Calculated properties

Calculations on a (110)-stacked superlattice of perovskite-structured SrTiO$_3$ and SrZrO$_3$ ((1/3) cation-plane superlattice, fully relaxed to zero stress, SG P21, pseudocubic setting a ≤ b, single-domain, 0 K, constant strain) with r²SCAN+rVV10 with PBEsol's Born charges and ε∞ (remark: not checked against measurements; the cell is polar, so this may be a frozen ferroelectric's response; omits the quantum motion that keeps real SrTiO3 non-polar) yield a lowest principal static permittivity of 30.7, a middle principal static permittivity of 39.1 and a highest principal static permittivity of 44.5.
Calculations on C-substituted perovskite CaTiO$_3$ (1 C on Ti sites per 8 formula units) (zero stress, P1, pseudocubic a ≤ b ≤ c, monodomain, 0 K, clamped) with DFT-PBEsol (remark: the same calculation in r2SCAN+rVV10 missed its lab check; the cell is polar, so this may be a frozen ferroelectric's response; r2SCAN+rVV10 overestimates undoped CaTiO3's permittivity) yield a lowest principal static permittivity of 80.2, a middle principal static permittivity of 96.0 and a highest principal static permittivity of 114.
With r²SCAN+rVV10 with PBEsol's Born charges and ε∞, we obtain for (La, Na) co-doped BaTiO$_3$ perovskite (1 La and 1 Na on Ba sites per 8 f.u.) (most stable arrangement identified, unstressed, Cm (No. 8), pseudo-cubic frame a ≤ b ≤ c, mechanically clamped monodomain at 0 K) (remark: this method missed its lab check; functionals disagree over twofold along one direction; the cell is polar, so this may be a frozen ferroelectric's response; its force constants are noisier than usual) a lowest principal static permittivity of 44.7, a middle principal static permittivity of 92.2 and a highest principal static permittivity of 137.
Calculations on TiO$_2$ in the rutile structure with La on 1 of the Ti sites and Li on 1 of the interstitial sites in 16 formula units (lowest in energy of the configurations sampled, zero-stress P1 structure, undistorted rutile axes a ≤ b, monodomain at 0 K with strain held fixed) with r²SCAN+rVV10 with PBEsol's Born charges and ε∞ (remark: this method missed its lab check; the rutile cell is partly reconstructed; the rutile cell can't hold a distortion that may lower it; undoped rutile TiO2 comes out much too soft) yield a lowest principal static permittivity of 89.2, a middle principal static permittivity of 103 and a highest principal static permittivity of 205.
With DFT-PBEsol, we obtain for Ruddlesden-Popper Sr$_5$Ti$_4$O$_{13}$:Al (2 Al_Ti, 1 V_O, 2 f.u. cell) (lowest-energy configuration found, zero stress, SG C2, ideal RP axes a ≤ b, single-domain, 0 K, strain held fixed) (remark: the same calculation in r2SCAN+rVV10 missed its lab check; the cell is polar, so this may be a frozen ferroelectric's response) a lowest principal static permittivity of 32.4, a middle principal static permittivity of 127 and a highest principal static permittivity of 136.
With DFT (LDA), we obtain for (Y, Nb) co-doped SrZrO$_3$ perovskite (1 Y and 1 Nb on Zr sites per 8 f.u.) (most stable ordering found, relaxed to zero stress, space group P$\bar{1}$, pc axes ordered a ≤ b ≤ c, single domain at 0 K, clamped lattice) (remark: the same calculation in r2SCAN+rVV10 missed its lab check) a lowest principal static permittivity of 31.1, a middle principal static permittivity of 45.5 and a highest principal static permittivity of 51.6.
Calculations on Zn-substituted perovskite SrHfO$_3$ (1 Zn on Sr sites per 8 formula units) (relaxed to zero stress, space group Pm, pseudocubic a ≤ b ≤ c, monodomain at 0 K, strain clamped) with DFT (LDA) (remark: the same calculation in r2SCAN+rVV10 missed its lab check) yield a lowest principal static permittivity of 22.7, a middle principal static permittivity of 25.3 and a highest principal static permittivity of 27.3.
With DFT (LDA), we obtain for anatase TiO$_2$:In,W (2 In and 1 W at Ti sites, 16-formula-unit cell) (minimum-energy configuration among those examined, no residual stress, sp. gr. C2, anatase parent-cell axes (a ≤ b), monodomain at constant strain and 0 K) (remark: the same calculation in r2SCAN+rVV10 missed its lab check; the cell is polar, so this may be a frozen ferroelectric's response) a lowest principal static permittivity of 22.1, a middle principal static permittivity of 85.0 and a highest principal static permittivity of 92.7.